Computed values

the gas-phase dissociation NHEt⁺ (rearranged) → CH2=NH⁺ + CH3, parent molecule: ethylaminyl radical by ωB97M-V//ωB97X-D3(BJ) (remark: not checked against measurements) → ΔE_diss(0 K) 5.43 eV
HCl/Y2O3(111) (bixbyite phase, coverage 6.2 nm⁻², clean starting surface), removal of one surface atom as YCl3(g), 1.94 nm² cell by RPBE//r²SCAN+rVV10 (remark: not checked against measurements; a rebuilt layer, which a real surface needn't reach; an upper bound) → removal energy at the easiest site found, with any ligands taken from the surface 3.92 eV
hydrogen ingress at the (111) face of palladium, 1.7 H atoms/nm², from its most stable site on the surface to that up to 2.15 Å deep, no tunneling by rev-vdW-DF2 + harmonic transition-state theory → rate constant at 200 °C expressed as log₁₀(k/s⁻¹) 8.6, rate constant at 300 °C expressed as log₁₀(k/s⁻¹) 9.4, rate constant at 400 °C expressed as log₁₀(k/s⁻¹) 9.9
CoSi2 in Fm-3m, Si migration by the vacancy mechanism, self-diffusion, rich limits set by the pure elements or spontaneous vacancies, ignoring other compounds by optB86b-vdW on r²SCAN geometries (remark: the same calculation in r2SCAN missed its lab check; an upper bound; diffusion in real samples may be far faster) → Ea for diffusion, equilibrium cv, Co-rich 3.23 eV, Ea for diffusion, equilibrium cv, Si-rich 3.90 eV
hydroxylated monoclinic ZrO2(-111) with 4.5 bridging OH/nm², reaction O-H* + SiH2(NEt2)2 → O-SiH2(NEt2)* + HNEt2 (first ligand exchange), 1.33 nm² cell by RPBE//r²SCAN+rVV10 (remark: r2SCAN+rVV10 missed its lab check on barriers; a higher saddle may lie on the way) → activation energy with respect to the adsorbed reactant 0.27 eV, TS energy vs. separated reactants 1.05 eV, overall barrier height, largest energy difference between any state and a later, higher one, counting desorption 1.05 eV
gas-phase dissociative electron attachment e⁻ + Rh(iPr-amd)(CO)2 → Rh(CO)2 + iPr-amd⁻, iPr-amd: N,N'-diisopropylacetamidinato by PBE0-D3(BJ)//ωB97X-D3(BJ) (remark: not checked against measurements) → thermochemical threshold Eth(0 K) 2.11 eV
methylated amorphous SiO2 with 2.8 × 10¹⁴ Si-CH3/cm² and 1.4 × 10¹⁴ OH/cm² (SiOCH model), reaction O-H* + HfI4 → O-HfI3* + HI, 1.45 nm² cell, gas at 10 Pa by transition-state theory on rev-vdW-DF2//r²SCAN+rVV10 (remark: this method missed its lab check on sticking probabilities; one patch of a glass that a learned potential made; the slab may have a lower form) → log10 of the site-normalized net reaction rate in s⁻¹ at 150 °C, with competing channels neglected 2.9, log10 of the site-normalized net reaction rate in s⁻¹ at 250 °C, with competing channels neglected 2.0, log10 of the site-normalized net reaction rate in s⁻¹ at 350 °C, with competing channels neglected 1.5, log10 of the site-normalized net reaction rate in s⁻¹ at 450 °C, with competing channels neglected 1.1
clean ruthenium (0001) surface, tetrakis(dimethylamido)hafnium adsorbed on a full inhibitor layer of trimethoxy(propyl)silane (bound by Si(nPr)(OMe)3 → SiC6H15O3* + ½ H2; 1.9 per nm²), 1.57 nm² cell, gas at 10 Pa by transition-state theory on rev-vdW-DF2//r²SCAN+rVV10 (remark: not checked against measurements; with estimated vibrations) → base-10 logarithm of the equilibrium fractional coverage of the intact adsorbate at 250 °C, without reactions -9.9
interstitial O in a non-crystalline In-Ga-Zn mixed oxide (In:Ga:Zn = 3:1:2 by moles of metal), at a site where it rests at charge 0 as a peroxide ion, with O bonded to Ga at 1.86 Å, In at 2.27 Å, and O bonded to Zn at 2.02 Å, In at 2.32 Å by hybrid DFT (HSE06) (remark: a learned potential made the glass; not checked against measurements, and a related check on crystals missed; a single hole may be bound too weakly; one site in one model) → (0/-) CTL below the CBM 0.02 eV, (-/2-) CTL below the CBM 0.96 eV, (0/-) CTL above the VBM 2.29 eV, (-/2-) CTL above the VBM 1.35 eV
alpha-Al2O3 in R-3c, rhombohedral, Al(i) defect, charge +1, atom: Al with 3 O at 1.79 to 1.80 Å and 1 Al at 2.18 Å, bonded to the defect's own Al by r²SCAN ΔSCF (remark: such values missed their lab check, which had only other elements) → Al 2p core-level shift relative to the perfect crystal -2.53 eV, initial-state term of ΔEB(Al 2p) (defective minus perfect crystal) -2.02 eV, final-state term of the Al 2p CLS (referenced to the defect-free bulk) -0.51 eV
Mo2N(001) slab (β phase, Mo/N termination) with Mo(NH3)Br3 adsorbed by RPBE//rev-vdW-DF2 (remark: the same calculation in rev-vdW-DF2 missed its lab check; some starts fell apart, so it may be short-lived) → formation energy w.r.t. Mo(s) + HBr(g) + NH3(g) + H2(g) -3.71 eV
ordered Hf0.5Zr0.5O2 in Cmmm, orthorhombic, B(O) defect, on the 4j site with 2 Hf + 1 Zr neighbours at a mean 2.10 Å, with the pure elements as reservoirs by hybrid DFT (HSE06) (remark: an unsure finite-size correction; not checked against measurements) → defect formation energy with EF halfway between the VBM and CBM 3.87 eV, stable charge state q at midgap EF 5 e, defect formation energy at the valence band maximum (q = +5) -9.43 eV